The 30° Shockley partial dislocation in gallium antimonide in #216 (Burgers vector 1/6⟨112⟩, line along ⟨110⟩, glide plane (111), core structure: glide set, with its core atoms paired along the line, dipole array with cores 21 Å apart) was studied in DFT (r2SCAN) (remark: not checked against measurements), where its shortest Ga-Sb bond length at the Ga core equals 2.61 Å, its largest Ga–Sb bond distance at the Ga core equals 2.76 Å and its Ga-Ga bond length at the Ga core equals 2.51 Å.